crystal & case & functional & remark & mean H-As ICOHP for added H bonded to 1 As [eV] & mean ICOBI per H–As bond, added H with 1 As neighbours \\
\hline
initially bare GaAs(110), after adsorbing 8.9 HBr per nm² & 1.35 nm² cell & r2SCAN+rVV10 & a rebuilt layer, which a real surface needn't reach; from a provisional projection & -6.22 & 0.94 \\